Crystal & Space group & Theory & Imaginary part of the interband dielectric function at 0.5 eV & Imaginary part of the interband dielectric function at 0.75 eV & Imaginary part of the interband dielectric function at 1 eV & Imaginary part of the interband dielectric function at 1.25 eV & Imaginary part of the interband dielectric function at 1.5 eV & Imaginary part of the interband dielectric function at 2 eV \\
\hline
La₆NiSn₂ & Fm3̄m & DFT (r2SCAN) & 83 & 51 & 30 & 27 & 23 & 16 \\